First-principles data

According to PET-OMat-S (machine-learned potential), Cd3CoSe2S2 (space group Amm2) has a cell volume per atom of 26 Å3/atom.
According to MACE-MPA-0 (machine-learned potential), Au substituting for Pt in RuIrPtNiAl4 (space group Pmmm) (1 in 4) has a ΔE_sub of 1.4 eV.